Computed values

compound; symmetry; theory; result
PbCdIn₂Cl₆; P4mm; r2SCAN+rVV10; "energy above the hull (EAH) 93 meV per atom; cohesion energy 2.94 eV per atom; D_calc 4.05 g/cm^3; ΔHf (incl. SOC) -1.149 eV per atom"
CuPtSbS₂; Cmc2₁; DFT-r2SCAN; ρλ figure of merit along the worst transport axis 422 ×10⁻¹⁶ Ω m²
Ca3Ni4Si4N3; I4/mmm; DFT-r2SCAN; mean imaginary part of the interband dielectric function from 800 to 2500 nm 24
Rb₃Ac₂PuTe₆; C2/m; r2SCAN+rVV10; "theoretical Eg^dir 0.97 eV; theoretical E_gap with SO coupling 0.84 eV"
LiTl₂Pu₃O₁₂; C2/m; r2SCAN+U; "Pu spin moment magnitude (with SOC) 0.98 μB; net μ_spin (SOC) 0.97 μB per formula unit"
Nb₂MnGa₃; R3̄m; DFT-r2SCAN; enthalpy of formation -0.35 eV per atom
C₁₁H₁₀BF₂IN₂; P1̄; r2SCAN + SOC; "spin-orbit-induced spin splitting in the valence band 0.00 meV; valence-band linear Rashba/Dresselhaus spin-splitting coefficient 0.00 eV Å; conduction-band spin splitting Δc 0.00 meV; spin-splitting coefficient α for conduction electrons 0.00 eV Å"
SrPd2PtAs; P4/nmm; DFT-r2SCAN; enthalpy of formation -0.78 eV per atom
CaAuGa2; Cmcm; DFT-r2SCAN; "spectral position of the reflectivity minimum 690 nm; reflectivity at the dip wavelength 54 %"
AgAuF₂; R3̄m; DFT-r2SCAN; "electric field gradient Vzz at Ag -6.44 ×10²¹ V/m²; Ag quadrupolar asymmetry parameter ηQ 0.00; electric field gradient Vzz at F 15.0 ×10²¹ V/m²; F quadrupolar asymmetry parameter ηQ 0.00"
La₂Ni₃AgSi₄; P4̄m2; DFT-r2SCAN; "real relative permittivity (n² − k²) at 633 nm 0.36; imaginary relative permittivity (2nk) at 633 nm 14"
La₄NiPt; P2₁/m; DFT-r2SCAN; "C11 50.6 GPa; C12 25.1 GPa; C13 34.9 GPa; C22 50.8 GPa; C23 29.6 GPa; C33 94.3 GPa"